DFT results

WC run on C3NbTaV in P3m1, no. 156 finished: DOS within ~0.2 eV of E_F = 0.417 states/eV per atom
r²SCAN run on AsIn3NP in P3m1, no. 156 finished: DOS within ~0.2 eV of E_F = 0.094 states/eV per atom, Hill shear modulus = 29.21 GPa, VRH-averaged elastic modulus E = 77.42 GPa, elastic stiffness constant C11 = 112.3 GPa, elastic stiffness constant C12 = 52.76 GPa, elastic stiffness constant C13 = 47.12 GPa
DFT-LDA run on β-tin Si in I41/amd finished: DOS within ~0.2 eV of E_F = 0.354 states/eV per atom, ⟨v_F⟩ = 12.78 10⁵ m/s
PBE+D3(BJ) run on ClPW in P-6m2, no. 187, at p = 1 GPa finished: DOS within ~0.2 eV of E_F = 0.633 states/eV per atom
GGA-PBEsol run on Ti3CrCN3 in Cm finished: DOS within ~0.2 eV of E_F = 0.272 states/eV per atom, spin polarisation near the Fermi level = -53.45 %, largest on-site spin moment = 1.542 Bohr magnetons
LDA+U run on Cd2Cl2CuO2 in I4/mmm, no. 139 finished: DOS within ~0.2 eV of E_F = 0.150 states/eV per atom
GGA-PBE run on GeSb2Zn in R3m, no. 160 finished: DOS within ~0.2 eV of E_F = 0.233 states/eV per atom, ⟨v_F⟩ = 4.988 10⁵ m/s
GGA-PBE run on NbW2S5Se, sheet, +3% uniaxial strain along a shortest lattice vector finished: DOS within ~0.2 eV of E_F = 0.327 states/eV per atom, energy difference ΔE with respect to the unstrained lattice = 9.472 meV atom⁻¹, 2D uniaxial stress σ (positive in tension) = 3.222 N/m
GGA-PBE run on rhenium in P63/mmc, no. 194, +3% strain along the [0001] axis, no transverse cell relaxation finished: DOS within ~0.2 eV of E_F = 0.730 states/eV per atom, ⟨v_F⟩ = 5.446 10⁵ m/s, energy difference ΔE with respect to the unstrained lattice = 26.21 meV atom⁻¹, σ (uniaxial, tension positive) = 18.16 GPa
r²SCAN run on rock-salt hafnium(IV) carbide finished: DOS within ~0.2 eV of E_F = 0.118 states/eV per atom
GGA-PBEsol run on MgNbSc2 in Pmm2, no. 25, at p = 8 GPa finished: DOS within ~0.2 eV of E_F = 1.129 states/eV per atom
GGA-PBEsol run on B2 AgSc finished: DOS within ~0.2 eV of E_F = 0.843 states/eV per atom, ⟨v_F⟩ = 4.422 10⁵ m/s, Hill shear modulus = 33.91 GPa, VRH-averaged elastic modulus E = 90.93 GPa, elastic stiffness constant C11 = 119.4 GPa, elastic stiffness constant C12 = 83.21 GPa